Simulation summary

Calculations on B₄N₄Se₃ [P2, no. 3] with HSE06 yield a calculated minimum direct energy gap of 2.68 eV.